First-principles data

Within r²SCAN+U, a MoCoF₆(0001) slab (#148) (top layer Co, then 3 F, from the bulk band edges) is found to have an ionization potential of 8.6 eV.
Within HSE06 hybrid DFT, the (-111) surface of HfTiO4 (P-1) (ending in O over O and O, from the bulk band edges) is found to have an ionization potential of 8.5 eV.
Within r2SCAN meta-GGA, a Pt₃Fe₂(100) slab (#43) (top layer Pt, then Fe) is found to have a moment within spheres of topmost atoms (Pt) of 0.39 μB and a moment within spheres of topmost atoms (Fe) of 3.42 μB.
Within r2SCAN meta-GGA, an Y₃CeS₆(001) slab (#11) (top layer S, then YS) is found to have a surface energy of 1.0 J/m2.
Interstitial O in Cd4OS3 (Pmn21) was studied in HSE06 hybrid DFT, where its transition level above valence band (+1/0) equals 0.91 eV and its transition level below conduction band (+1/0) equals 0.86 eV.
Within r2SCAN meta-GGA, a ZnGeN₂(100) slab (#14) (top layer Zn, then N) is found to have a surface energy of 0.8 J/m2.
CaRhSn (P4/nmm) was studied in r²SCAN+rVV10, where its states at Fermi level with spin-orbit coupling equals 0.56 per eV per atom.
a CuHoS₂(100) slab (#62) (top layer S, then Ho, from the bulk band edges) was studied in r2SCAN meta-GGA (remark: 4f levels left out), where its ionization potential equals 5.7 eV.
Within r²SCAN+rVV10, the (201) surface of Sb2AsSe (Cm) (ending in Sb over Sb and As) is found to have a work function of 4.2 eV.
Within HSE06 hybrid DFT, the (101) surface of MgVF6 (P-1) (ending in F over 2 F, from the bulk band edges) is found to have an electron affinity of 5.9 eV.
La migration by the vacancy mechanism in BN (F-43m) (zinc-blende, on B's site, paired with a vacancy of B, charge -3) was studied in HSE06 hybrid DFT, where its migration barrier (in all three dimensions) equals 5.13 eV.
Within r2SCAN meta-GGA, a half-Heusler SnNiTh(111) slab (top layer Sn, then Ni and, on the other side, top layer Th, then Ni) is found to have a mean surface energy of 1.63 J/m², a filled surface states above valence top of 0.17 eV and a mean tensile surface stress averaged over directions of 1.3 N/m.
Within r²SCAN+rVV10, the (11-20) surface of BaSrAs2 (P-62m) (ending in half a plane of Sr over 2 Ba and, on the other side, ending in half a plane of Sr over 2 Sr) is found to have a mean surface energy of 0.84 J/m² and a mean tensile surface stress averaged over directions of 0.4 N/m.
Within r2SCAN meta-GGA, a Co₃LuB₂(112̄0) slab (#191) (top layer LuCoB₂, then 2 Co and, on the other side, top layer 2 Co, then LuCoB₂) is found to have a mean surface energy of 2.88 J/m² and a mean tensile surface stress averaged over directions of -1.9 N/m.
The point defect Vac_Bi in CdBiS₂Br (#12) (in the growth environment that most promotes this defect) was studied in r²SCAN with HSE06 band edges, where its formation energy with Fermi level in mid gap equals 2.35 eV.
Within r²SCAN with HSE06 band edges, the point defect Vac_Ge in Zn₂GeSiN₄ (#4) (in equilibrium with the competing phases the host would decompose into) is found to have a formation energy with Fermi level at valence band top (charge -4) of 19.51 eV.
Within r²SCAN with HSE06 band edges, the point defect C_N in Al₂Ca₃N₄ (#15) (8f (0.12, 0.32, 0.02), growth conditions giving the lowest defect formation energy) is found to have a formation energy with Fermi level in mid gap of 1.44 eV.
a GaYO₃(110) slab (#15) (top layer O, then Y) was studied in r2SCAN meta-GGA, where its filled surface states above valence top equals 0.61 eV and its tensile surface stress averaged over directions equals 1.7 N/m.
an AlTa₂TiC₂(101̄0) slab (#194) (top layer 0.5 Al (out of TiAl), then Ta (out of TaC), C (out of TaC), TiAl₀.₅ (out of TiAl) and TaC) was studied in r2SCAN meta-GGA, where its surface energy equals 2.2 J/m2.
a Sn₈Fe₇(101̄) slab (#10) (top layer a half-occupied layer of Fe, then Sn) was studied in r2SCAN meta-GGA, where its moment within spheres of topmost atoms (Fe) equals 2.92 μB.
VSbO₄ (#109) was studied in r2SCAN meta-GGA, where its nearest neighbours (Sb–O) equals 1.97 Å and its nearest neighbours (V–O) equals 1.97 Å.
The point defect Zr_Zn in ZrZnBi₂O₆ (#146) (in the growth environment that most promotes this defect) was studied in r²SCAN with HSE06 band edges (remark: further charges may be stable), where its formation energy with Fermi level at valence band top (charge +2) equals -4.74 eV, its formation energy with Fermi level at valence band top (charge +1) equals -1.49 eV and its formation energy with Fermi level at valence band top (charge 0) equals 1.55 eV.
A (112̄0) slab of trigonal kalsilite (AlKSiO₄) (top layer O, then O and KAlSiO, from the bulk band edges) was studied in r2SCAN meta-GGA, where its ionization potential equals 7.5 eV.
Within HSE06 hybrid DFT, an IrSnCuS₄(103) slab (#74) (top layer 2 S, then Cu, SnIr₂ and 2 S, from the bulk band edges) is found to have an ionization potential of 5.6 eV.
Al on Sn's site in Ag2SnSe2S (Cmc21) (in the growth that favours it most) was studied in r²SCAN+rVV10 with HSE06 band edges, where its formation energy with Fermi level in mid gap equals 0.60 eV.
Within r²SCAN+rVV10 with HSE06 band edges, Mg on Ga's site in CuGa2AsTe2 (I-4m2) (in the growth that favours it most) is found to have a formation energy with Fermi level in mid gap of 0.35 eV.
a SrAs₂O₆(112̄0) slab (#162) (top layer 2 O, then O, from the bulk band edges) was studied in HSE06 hybrid DFT, where its ionization potential equals 8.9 eV.
Within r2SCAN meta-GGA, a Bi₂Sc₄O(001) slab (#139) (top layer Sc, then Bi) is found to have a work function of 2.9 eV.
Within r²SCAN with HSE06 band edges, the point defect Vac_N in cubic Hf₃N₄ (#220) (remark: further charges may be stable) is found to have a zero phonon line (electron capture at charge +2) of 1.06 eV, a relaxation energy (electron capture at charge +2) of 0.36 eV, a mean phonon energy (electron capture at charge +2) of 50 meV, a lower bound on the Huang Rhys factor (electron capture at charge +2) of 7.3, a classical barrier to nonradiative capture (electron capture at charge +2) of 0.34 eV and an emission peak if radiative (electron capture at charge +2) of 0.70 eV.
an AlFe₈(101) slab (#139) (top layer 3 Fe, then Fe₂Al) was studied in r2SCAN meta-GGA, where its tensile surface stress averaged over directions equals 1.8 N/m.
Mg on C's site next to a vacancy of C in C (Fd-3m) was studied in HSE06 hybrid DFT, where its transition level above valence band (+1/0) equals 0.36 eV, its transition level below conduction band (+1/0) equals 4.94 eV, its transition level above valence band (0/-1) equals 2.34 eV, its transition level below conduction band (0/-1) equals 2.97 eV, its transition level above valence band (-1/-2) equals 3.07 eV and its transition level below conduction band (-1/-2) equals 2.23 eV.
Within r2SCAN meta-GGA, an AlNbRu₂(110) slab (#225) (top layer AlNbRu2, then AlNbRu2) is found to have a surface energy of 2.8 J/m2.